First-principles data

According to GGA-PBE, the (110) surface of ZrSi2 in Fddd (8.8 Å film) has a mean distance to the nearest neighbour of 2.552 Å, a distance between the film's outermost nuclei of 7.759 Å and a shortest distance between two atoms of 2.407 Å.

According to GGA-PBEsol, the TiZrSrBaO₆ (100) surface in I4̄ (film 8.6 angstroms in thickness) has a mean distance to the nearest neighbour of 2.057 Å, a distance between the film's outermost nuclei of 7.801 Å and a shortest distance between two atoms of 1.756 Å.

At the LDA level, the ZnSiPAs (112̄0) surface in R3m (film 3.8 angstroms in thickness) shows a mean distance to the nearest neighbour of 2.210 Å, a distance between the film's outermost nuclei of 2.605 Å and a shortest distance between two atoms of 2.149 Å.

According to GGA-PBE, the (111) surface of calcium fluoride (CaF₂) in Fm3̄m (film 15.9 angstroms in thickness) has a mean distance to the nearest neighbour of 2.382 Å, a distance between the film's outermost nuclei of 14.37 Å and a shortest distance between two atoms of 2.373 Å.